{"formula": "CuGaAlO4", "sg": "P4122", "xc": "r2SCAN+U", "density [g/cc]": 5.46}
{"formula": "cubic barium titanium oxide", "experiment": "Young's modulus = 120 GPa (cubic, ceramic, above Tc); BaTiO3 (tetragonal, P4mm): shear modulus = 67 GPa (polycrystal, 293 K, isotropic average from single-crystal data)", "xc": "r2SCAN+rVV10", "shear modulus of elasticity [GPa]": 122, "tensile modulus [GPa]": 301}
{"formula": "WMo2Se2S16", "sg": "P312", "xc": "HSE06+D3", "computed direct gap Eg^dir [eV]": 2.20, "computed SOC-corrected band gap [eV]": 2.10, "density [g/cc]": 3.43, "E_hull (compound itself excluded from the hull) [meV/atom]": 57}
{"formula": "Zn2GeSiAs4", "sg": "I-4", "xc": "r2SCAN", "density [g/cc]": 5.01, "E_hull (compound itself excluded from the hull) [meV/atom]": 0, "cohesive energy (E_coh) [eV/atom]": 3.13}
{"formula": "Sc3TiC2", "sg": "P63/mmc", "xc": "r2SCAN", "volume [Å3/atom]": 16}
{"formula": "Lu3GeV7WO24", "sg": "P1", "xc": "HSE06", "computed direct gap Eg^dir [eV]": 2.56, "density [g/cc]": 6.03, "E_hull (compound itself excluded from the hull) [meV/atom]": 74}
{"formula": "W2NiB2", "sg": "Immm", "xc": "r2SCAN", "shear modulus of elasticity [GPa]": 210, "tensile modulus [GPa]": 525}
{"formula": "potassium molybdate(VI)", "sg": "C2/m", "experiment": "formation enthalpy = -1497.9 kJ/mol", "xc": "r2SCAN+rVV10", "formation energy per atom [eV/atom]": -2.3}
{"formula": "La6ReO12", "sg": "R-3", "xc": "r2SCAN", "density [g/cc]": 6.61, "E_hull (compound itself excluded from the hull) [meV/atom]": 13, "cohesive energy (E_coh) [eV/atom]": 6.77}
{"formula": "Cu2Zr7O16", "sg": "Fddd", "xc": "r2SCAN", "volume [Å3/atom]": 11}
{"formula": "Rb2Zn3O4", "sg": "C2/c", "case": "(110) surface plane", "xc": "r2SCAN", "surface energy per unit area [J m-2]": 0.4}
{"formula": "Pd4ZnAs", "sg": "Pnma", "xc": "r2SCAN", "formation energy per atom [eV/atom]": -0.4}
{"formula": "ordered In1.5Al0.5O3", "sg": "R3", "xc": "the study of doping limits (r2SCAN, against HSE06's band edges)", "p-type Fermi-level pinning energy above the valence-band maximum [eV]": 1.14, "CBM energy minus n-type Fermi-level pinning energy [eV]": -1.10}
{"formula": "W5MnC6", "sg": "P-62m", "xc": "r2SCAN", "net spin moment [μ_B/atom]": 0.0}
{"formula": "Pt2CuIn", "sg": "P4/mmm", "case": "(110) surface plane", "xc": "r2SCAN", "WF [eV]": 4.4}
{"formula": "KNaCdTe2", "sg": "P3m1", "xc": "HSE06", "computed bandgap [eV]": 1.4}
{"formula": "CuAu4", "sg": "R-3m", "case": "(01-18) surface", "xc": "r2SCAN", "WF [eV]": 5.1}
{"formula": "Ag3Cl4", "sg": "R-3m", "xc": "a learned potential, harmonic, on a structure that the potential relaxed and DFT didn't", "wavenumber of the lowest-lying q = 0 optical phonon computed with an ML potential (negative for an unstable mode) [cm⁻¹]": -87, "ML-potential frequency of the top Gamma-point phonon excluding the LO shift [cm⁻¹]": 200, "MLIP-predicted frequency of the softest cell-doubling mode (negative for an unstable mode) [cm⁻¹]": -88, "wavenumber of the largest imaginary mode from a machine-learned force field (written as negative, 0 if absent) [cm⁻¹]": -92, "maximum phonon frequency (machine-learning potential) [cm⁻¹]": 218}
{"formula": "Ti4NbN5", "sg": "I4/m", "case": "hydrogen interstitial", "xc": "r2SCAN", "remark": "in a cell of 20 atoms", "binding energy Eb of one inserted H atom [eV]": -2.31, "volume occupied by a single inserted H atom [Å^3]": 4.3}
{"formula": "Zr6Os4Hg3", "sg": "I4/mmm", "xc": "r2SCAN", "volume [Å3/atom]": 19}
{"formula": "NaTaW3O12", "sg": "C2/c", "xc": "HSE06", "formation energy per atom [eV/atom]": -2.3}
{"formula": "Pd2GaSn3", "sg": "R3m", "case": "(0001) surface plane", "xc": "r2SCAN", "surface energy per unit area [J m-2]": 0.6}
{"formula": "beta-vanadia", "experiment": "V2O5 (Pmmn): band gap = 2.1 eV", "xc": "HSE06", "computed bandgap [eV]": 2.9}
{"formula": "ZrGa3", "sg": "I4/mmm", "case": "(213) surface", "xc": "r2SCAN", "WF [eV]": 4.0}
{"formula": "Sc4Ge2C", "sg": "I4/mmm", "case": "(001) surface plane", "xc": "r2SCAN", "remark": "on (001), N next to Sc, H to Ge", "dissociative chemisorption energy of NH3 with fragments on neighbouring sites at the r²SCAN level [eV]": -0.32}
{"formula": "Ti6Fe5In2", "sg": "I4/mmm", "xc": "r2SCAN", "density [g/cc]": 6.69, "E_hull (compound itself excluded from the hull) [meV/atom]": 55, "cohesive energy (E_coh) [eV/atom]": 4.51, "density of states at the Fermi energy [per eV per atom]": 0.62}
{"formula": "Cd2RuCl6", "sg": "C2/m", "xc": "r2SCAN+rVV10", "volume [Å3/atom]": 23}
{"formula": "Y4Th2Zr3O14Br2F2", "sg": "P-3m1", "xc": "r2SCAN+rVV10", "volume [Å3/atom]": 15}
{"formula": "dibarium ferrite", "sg": "P4/mmm", "case": "(102) surface plane", "xc": "r2SCAN", "surface energy per unit area [J m-2]": 0.6}
{"formula": "NiGeTeO6", "sg": "P312", "xc": "HSE06", "largest atomic magnetic moment [Bohr magnetons]": 1.77, "spontaneous magnetization [T]": 0.00, "energy change from FM to the most stable non-FM ordering [meV per magnetic atom]": -5}
{"formula": "Al2BiAs", "sg": "I-42d", "xc": "a search for surface states (r2SCAN+rVV10)", "remark": "may differ on a face or cut of like energy; a narrow gap among heavy atoms, without spin-orbit coupling", "computed extension of empty surface states into the gap from the conduction band edge [eV]": 0.38, "computed extent of occupied surface states into the band gap [eV]": 0.00, "computed part of the energy gap Eg taken up by surface states [eV]": 0.38}
{"formula": "BiRh2Te3", "sg": "P21", "xc": "r2SCAN", "net spin moment [μ_B/atom]": 0.0}